DFT results

Calculations on the (110) face of chalcopyrite AsGa2P (#122) (5.9 Å film) with DFT (r2SCAN) yield an IP of 5.39 eV.